DFT results

Calculations on a (110) slab of fcc copper (5.1 Å slab) with PBEsol yield a mean nearest-neighbour (NN) spacing of 2.459 Å, a height difference between the highest and lowest nuclei in the film of 3.604 Å and a separation of the closest pair of atoms of 2.459 Å.

With r²SCAN, we obtain for a (100) slab of orthorhombic ruthenium diboride (8.6 Å slab) a mean nearest-neighbour (NN) spacing of 1.884 Å, a height difference between the highest and lowest nuclei in the film of 6.997 Å and a separation of the closest pair of atoms of 1.707 Å.

Calculations on a (100) film of manganese aluminum germanide (t ≈ 8 Å, outermost Mn atoms replaced with Hf) with PBEsol yield a mean nearest-neighbour (NN) spacing of 2.471 Å, a vertical height h between the lowest and highest atoms of 6.596 Å and a shortest interatomic distance between a substituted site and the remainder of the film of 2.559 Å.

With PBE, we obtain for a (11-20) slab of lithium gallium selenide [R3m] (4.1 Å slab) a mean nearest-neighbour (NN) spacing of 2.368 Å, a height difference between the highest and lowest nuclei in the film of 2.819 Å and a separation of the closest pair of atoms of 2.299 Å.

Calculations on the (11-20) surface of TaNbC2 [P-6m2] (7.4 Å film) with PBE yield a mean nearest-neighbour (NN) spacing of 2.086 Å, a height difference between the highest and lowest nuclei in the film of 6.000 Å and a separation of the closest pair of atoms of 2.027 Å.

With PBEsol, we obtain for a (100) slab of In2Hg [I4/mmm] (3.4 Å slab) a mean nearest-neighbour (NN) spacing of 2.955 Å, a height difference between the highest and lowest nuclei in the film of 2.989 Å and a separation of the closest pair of atoms of 2.955 Å.

With PBEsol, we obtain for the (001) surface of PdP2 [C2/c] (5.0 Å film) a mean nearest-neighbour (NN) spacing of 2.239 Å, a height difference between the highest and lowest nuclei in the film of 3.635 Å and a separation of the closest pair of atoms of 2.194 Å.

Calculations on a sheet of romarchite (tin monoxide) (5 monolayers) with PBE+D3(BJ) yield a mean nearest-neighbour (NN) spacing of 2.244 Å, a vertical height h between the lowest and highest atoms of 21.47 Å and an average interlayer spacing of 4.779 Å.

Calculations on a (110) slab of Heusler SnMnNi2 [Fm-3m] (8.6 Å slab) with PBE yield a mean nearest-neighbour (NN) spacing of 2.542 Å, a height difference between the highest and lowest nuclei in the film of 7.044 Å and a separation of the closest pair of atoms of 2.490 Å.

Calculations on a sheet of SnTiS4 [P2/m] (2 monolayers) with PBE+D3(BJ) yield a mean nearest-neighbour (NN) spacing of 2.464 Å, a vertical height h between the lowest and highest atoms of 8.593 Å and an average interlayer spacing of 5.667 Å.

With PBEsol, we obtain for a (010) slab of ordered WGe0.5Si1.5 [Amm2] (4.6 Å slab) a mean nearest-neighbour (NN) spacing of 2.552 Å, a height difference between the highest and lowest nuclei in the film of 3.098 Å and a separation of the closest pair of atoms of 2.526 Å.

With PBEsol, we obtain for a (10-10) slab of hcp palladium [P63/mmc] (11.8 Å slab) a mean nearest-neighbour (NN) spacing of 2.688 Å, a height difference between the highest and lowest nuclei in the film of 9.765 Å and a separation of the closest pair of atoms of 2.680 Å.